DFT results

Compound & System & Method & Remark & Saddle-point energy relative to the neutral site and H$_2$O at infinite separation [eV] \\
\hline
regular Si-O bond near the interface of orthorhombic Hf0.5Zr0.5O2(100) on amorphous SiO2 & 0.6 Å into the amorphous SiO2 from interface 1, total charge 0, reaction: among the atoms of Si-O + H2O, a step that breaks Hf-O, Hf-O and O-H and forms Hf-O and O-H & r²SCAN+rVV10 & one path at one site in one model; a more direct path may be much lower; not checked against measurements & 0.57 \\
ordinary Al–O bond in the vicinity of the interface of amorphous Al$_2$O$_3$ on amorphous InGaZn$_4$O$_7$ & 2.9 Å into the amorphous Al2O3 from interface 1, total charge 0, reaction: Al-O + H2O → Al-OH + H-O & r2SCAN & one path at one site in one model; the bonds that change differ from those named; more than one step, with one saddle converged; not checked against measurements & 1.47 \\